Computed values

| crystal | system | method | remark | change in Gibbs free energy on reaction at 1 bar per gaseous species and 25 °C [eV] | change in Gibbs free energy on reaction at 1 bar per gaseous species and 400 °C [eV] | change in Gibbs free energy on reaction at 1 bar per gaseous species and 900 °C [eV] |
|---|---|---|---|---|---|---|
| Zn₂SiO₄ with an amorphous structure | reaction Si-O + H2 → Si-H + H-O of one molecule with one Si-O bond, local environment of one typical 1.68 Å bond: 4 O around the attacked Si, 1 Si and 3 Zn around the departing O, with angles of 87°, 108° and 108° to the bond at the latter | r2SCAN+rVV10 | this method missed its lab check on reaction energies; a learned potential made the glass; other bonds change too; the search is unsure in glasses with a metal; reducing the cations instead may be far more favourable | 1.77 | 2.25 | 2.91 |
| amorphous SiOCN (hydrogen content 11 at.%, cell composition Si₄₀O₄₀N₁₈C₁₀H₁₄) | reaction Si-C + HBr → Si-Br + H-C of one molecule with one Si-C bond, single representative site, bond length 1.88 Å, nearest neighbors 2 O, 1 N and 1 C for the attacked Si and 2 H and 2 Si for the leaving C, whose other bonds lie at 106°, 106° and 129° to the breaking bond | r2SCAN+rVV10 | this method missed its lab check on reaction energies; the glass is a bond-switching model | 1.56 | 2.16 | 2.93 |